Calculated properties

With r2SCAN+D3(BJ), we obtain for AgIn5 in Cmmm an electronic DOS in a window of about ±0.2 eV centered on the Fermi energy of 0.391 states/eV per atom.
With DFT (r2SCAN), we obtain for a thin film exposing the (100) face of RuIn3 (about 10 Å thick, with aluminum in place of the outermost indium) an electronic DOS in a window of about ±0.2 eV centered on the Fermi energy of 0.371 states/eV per atom.